With transition-state theory on HSE06-D3(BJ)//r2SCAN+rVV10, we obtain for the reaction O-H* + Ru(cymene)(chd) → O-Ru(cymene)(chd·H)* (Ru(cymene)(chd) = (1,3-cyclohexadiene)(p-cymene)ruthenium) on native copper oxide modeled as Cu2O(100) with 5.6 bridging OH nm⁻² (surface cell area 1.43 nm², p = 10 Pa) (remark: r2SCAN+rVV10 missed its lab check on sticking probabilities; a lower path may exist; crowded by its periodic images) an Arrhenius activation energy referenced to the adsorbed state at 250 °C of 1.67 eV, a log10(k/s⁻¹) from the adsorbed state at 250 °C of -4.8 and a log10(r_fwd / s⁻¹) per site at 250 °C, reverse reaction neglected of -6.1. Calculations on the reaction Ru(PhEt)(Et-chd) → Ru(PhEt)* + Et-chd (Ru(PhEt)(Et-chd) = (1-ethyl-1,4-cyclohexadiene)(ethylbenzene)ruthenium) at a full inhibitor layer of acetic acid (bound by AcOH + NH2* → C2H3O2* + NH3; 4.3 per nm²), less one molecule per cell, on amorphous Si3N4 with 4.3 NH2 and 4.3 NH per nm² (1.16 nm² cell, gas at 10 Pa) with transition-state theory on rev-vdW-DF2//r2SCAN+rVV10 (remark: not checked against measurements; crowded by its periodic images; from a constrained structure, not a true saddle; its edge-sharing tetrahedra may be unusually reactive; one patch of a glass that a learned potential made; the slab has a lower form; with estimated vibrations) yield an Arrhenius activation energy referenced to the adsorbed state at 250 °C of 2.01 eV and a log10(k/s⁻¹) from the adsorbed state at 250 °C of -3.4.